Calculated properties

crystal  system  functional  remark  result
substitutional chlorine impurity (Cl_O) in low-density (4.75 g cm⁻³) amorphous InGaZnO4  O site coordinated by one Ga (1.88 Å), two In (2.10, 2.22 Å) and one Zn (2.48 Å) in the pristine host, Fermi level at CBM, relative to ½Cl2 and ½O2  DFT-r2SCAN  a learned potential made the glass; not checked against measurements; one site in one model; may include the glass's own relaxation; in a larger cell the conduction band may take its electrons; includes a lasting rearrangement of the glass  formation energy in charge state -1 2.11 eV
Al(acac) adsorbed on Mo(321)  acac: acetylacetonate  optB88-vdW//rev-vdW-DF2  the same calculation in rev-vdW-DF2 missed its lab check  ΔE_f [Al(s), CH4(g), H2O(g), H2(g) reference] 0.56 eV
H adatom on the Ru(0001) surface with an initial N areal density of 3.9 nm⁻²  supercell area of 1.02 nm²  RPBE//rev-vdW-DF2  the same calculation in rev-vdW-DF2 missed its lab check on clean surfaces; the search may have missed a lower arrangement of the layer  formation energy relative to H2(g) -0.32 eV; E_ads − E_ads(clean surface), positive if weaker 0.15 eV
adsorbed IrH(PF3)2 on Ir(111)  -  RPBE//rev-vdW-DF2  the same calculation in rev-vdW-DF2 missed its lab check; some starts fell apart, so it may be short-lived  ΔE_f [Ir(s), HF(g), PH3(g), H2(g) reference] -3.70 eV
cyclic adsorbate cyclo[CH2CH2CH2CH2CH] on a Rh(211) slab  -  optB88-vdW//rev-vdW-DF2  the same calculation in rev-vdW-DF2 missed its lab check  formation energy with CH4(g) and H2(g) as reference states 2.97 eV
CHC adsorbed on Ni/Si-terminated NiSi(111) precovered with 10.4 Si per nm²  1.16 nm² cell  RPBE//rev-vdW-DF2  the same calculation in rev-vdW-DF2 missed its lab check on clean surfaces  formation energy with CH4(g) and H2(g) as reference states 3.52 eV; E_ads − E_ads(clean surface), positive if weaker -0.13 eV
adsorbed cyclic CH(SiCl2)CHCHCHCH on the Si-terminated RhSi(011) surface (MnP structure type, lattice parameters b < a < c)  -  optB88-vdW//rev-vdW-DF2  the same calculation in rev-vdW-DF2 missed its lab check  formation energy (gas-phase reference states: HCl, SiH4, CH4, H2) 1.45 eV
CH2CHCH adsorbed on Al/Co-terminated CoAl(110)  -  rev-vdW-DF2  this method missed its lab check  formation energy with CH4(g) and H2(g) as reference states 2.59 eV